Calculated properties

| Formula | Space group | Theory | Result | lab value |
|---|---|---|---|---|
| monoclinic sodium manganese iodide (NaMnI4) | C2/m, #12 | r2SCAN+U+rVV10 | shortest Mn–I distance 2.74 Å; shortest Na–I distance 3.10 Å | - |
| TaCo4Au | F-43m | DFT (r2SCAN) | E_form 0.0 eV/atom | - |
| NiSn | P6/mmm | DFT (r2SCAN) | C11 191 GPa; C12 107 GPa; C13 76.4 GPa; C33 223 GPa; C44 52.4 GPa | - |
| orthorhombic CaZrO3 (calcium zirconium oxide) | Cmcm, #63 | hybrid DFT (HSE06) | calculated E_gap 4.5 eV | - |
| monoclinic As2Se3 (arsenic selenide) | C2/m, #12 | r2SCAN+rVV10 | C44 38.4 GPa; C55 17.7 GPa; C66 11.1 GPa; C15 -4.9 GPa; C25 6.0 GPa; C35 -5.9 GPa | - |
| alpha-Na2PtO3 | - | DFT (r2SCAN) | r²SCAN energy gap without spin-orbit interaction 1.90 eV | - |
| tetragonal KY2Ti2O5S2 | P4/mmm, #123 | DFT (r2SCAN) | Im ε_inter at ħω = 0.5 eV 0.49; Im ε_inter at ħω = 0.75 eV 0.63; Im ε_inter at ħω = 1 eV 0.56; Im ε_inter at ħω = 1.25 eV 1.3; Im ε_inter at ħω = 1.5 eV 4.6; Im ε_inter at ħω = 2 eV 0.12 | - |
| hexagonal yttrium scandium ruthenium telluride (Y3Sc3RuTe2) | P-62m, #189 | DFT (r2SCAN) | Y 4d PDOS per atom integrated over occupied states 2.3; centroid of the occupied Y 4d PDOS (E_F = 0) -2.05 eV; Sc 3d PDOS per atom integrated over occupied states 1.8; centroid of the occupied Sc 3d PDOS (E_F = 0) -1.57 eV; Ru 4d PDOS per atom integrated over occupied states 7.5; centroid of the occupied Ru 4d PDOS (E_F = 0) -2.39 eV | - |
| tetragonal intermetallic BaCa2LaPd | P4/mmm, #123 | DFT (r2SCAN) | Pd 4d PDOS per atom integrated over occupied states 9.4; centroid of the occupied Pd 4d PDOS (E_F = 0) -3.51 eV | - |
| trigonal rubidium potassium thorium bromide (RbKThBr6) | P-31c, #163 | r2SCAN+rVV10 | average Bader volume per Rb atom 29.6 Å3; average Bader volume per K atom 22.3 Å3; average Bader volume per Th atom 21.2 Å3; average Bader volume per Br atom 45.3 Å3 | - |
| tetragonal intermetallic Ca2MgAu2 | P4/mbm, #127 | DFT (r2SCAN) | total DOS at the Fermi energy calculated with SOC 0.55 per eV per atom | - |
| monoclinic EuBiO2I | P21/m, #11 | DFT (r2SCAN) | valence band effective density of states N_v at 300 K 2.4e+21 cm^-3; separation of the two highest valence bands in the VBM spin channel 0.00 eV | - |
| monoclinic intermetallic La2FeAl | Cm, #8 | DFT (r2SCAN) | C46 2.8 GPa | - |
| Rh3B2 | Fdd2 | DFT (r2SCAN) | optical absorption per unit volume of a small spherical particle in water between 400 and 700 nm 18 μm²/μm³; optical absorption per unit volume of a small spherical particle in water between 700 and 1350 nm 5.7 μm²/μm³ | - |
| monoclinic KCd2SbBr8 | P2/m, #10 | r2SCAN+rVV10 | E_form -1.0 eV/atom | - |
| Zr5Ge2Bi2 | Cmce | DFT (r2SCAN) | Im ε_inter at ħω = 0.5 eV 59; Im ε_inter at ħω = 0.75 eV 44; Im ε_inter at ħω = 1 eV 37; Im ε_inter at ħω = 1.25 eV 26; Im ε_inter at ħω = 1.5 eV 20; Im ε_inter at ħω = 2 eV 15 | - |
| monoclinic cerium zirconium tantalum nitride (CeZrTaN3) | P21/m, #11 | DFT (r2SCAN) | ρλ along the worst axis 44.1 ×10⁻¹⁶ Ω m² | - |
| VRh5Zn4 | P4/mmm | DFT (r2SCAN) | Im ε_inter at ħω = 0.5 eV 72; Im ε_inter at ħω = 0.75 eV 51; Im ε_inter at ħω = 1 eV 32; Im ε_inter at ħω = 1.25 eV 23; Im ε_inter at ħω = 1.5 eV 23; Im ε_inter at ħω = 2 eV 20 | - |
| hexagonal intermetallic YPt3Zn2 | P63/mmc, #194 | DFT (r2SCAN) | plasma frequency ω_p 5.07 eV; rms band velocity at the Fermi level 6.49 ×10⁵ m/s; product of resistivity and mean free path 13.5 ×10⁻¹⁶ Ω m²; min. plasma freq. 4.08 eV; maximum Drude plasma frequency 5.50 eV; ρλ along the most favorable axis 11.5 ×10⁻¹⁶ Ω m² | - |
| monoclinic cesium cadmium ruthenium bromide (CsCdRuBr6) | C2, #5 | r2SCAN+rVV10 | Cs 5p PDOS per atom integrated over occupied states 6.0; normalized first moment of the occupied Cs 5p projected density of states about the VBM -7.93 eV; Cd 4d PDOS per atom integrated over occupied states 10; normalized first moment of the occupied Cd 4d projected density of states about the VBM -8.05 eV; Ru 4d PDOS per atom integrated over occupied states 6.7; normalized first moment of the occupied Ru 4d projected density of states about the VBM -2.15 eV | - |
| monoclinic potassium indium plutonium sulfide (K3InPu2S6) | C2/m, #12 | r2SCAN+rVV10 | abs(m_spin) on Pu (SOC) 4.56 Bohr magnetons | - |
| KLiMnI4 | I-4 | r2SCAN+U+rVV10 | abs(m_spin) on Mn (SOC) 4.56 Bohr magnetons | - |
| AgNO3 | P21212 | r2SCAN shifted to the HSE06 gap | static index of refraction (electronic only) 1.85; ε_inf 3.43; 589 nm refractive index 1.92; Δn(λ → ∞) 0.239; optical anisotropy Δn (589 nm) 0.273; Abbe number 17 | AgNO3 (Pbca): refractive index = 1.744 (293 K) |
| rhombohedral scandium bismuth phosphide (Sc2BiP) | R-3m, #166 | DFT (r2SCAN) | unscreened free-carrier plasma energy ħω_p 3.11 eV; lowest bare plasma energy over all polarisations 2.33 eV; energy of the lowest-lying plasmon 16.32 eV; solar absorptance α_s (opaque) 56 %; visible light transmittance of a 10 nm film 30 %; hyperbolic bandwidth 0.00 eV | - |